Simulation summary

BN in P-6m2, O substituting for N (site 1 of 2), 1 in 24
functional: r2SCAN+rVV10
substitution energy: 1.63 eV

rhombohedral Ga₂AlN₃ in #146, point defect Ge_Ga (site 2 of 2), sublattice concentration 1/16
functional: PBE+D3(BJ)
remark: doubtful: it includes the strain energy of another functional's geometry
substitution energy: 2.25 eV

tetragonal LiGaSe₂ in #115, point defect Na_Li, sublattice concentration 1/8
functional: MACE-MPA-0 (machine-learned potential)
substitution energy: 0.49 eV

chalcopyrite AgInSe₂ in #122, point defect Pb_Ag, sublattice concentration 1/8
functional: DFT (PBE)
substitution energy: 0.46 eV

rhombohedral TiMoS₄ in #160, point defect P_S (site 2 of 4), sublattice concentration 1/16
functional: rev-vdW-DF2
substitution energy: 2.19 eV

rhombohedral Bi₂RuScO₆ in #146, point defect Sn_Bi (site 1 of 2), sublattice concentration 1/6
functional: MACE-MPA-0 (machine-learned potential)
substitution energy: -0.09 eV

θ-TaN in #187, point defect Zr_Ta, sublattice concentration 1/18
functional: DFT (PBEsol)
substitution energy: -0.13 eV

Al₂PbGeI₂, point defect In_Ge in a sheet, sublattice concentration 1/4
functional: DFT (PBE)
remark: doubtful
substitution energy: 0.06 eV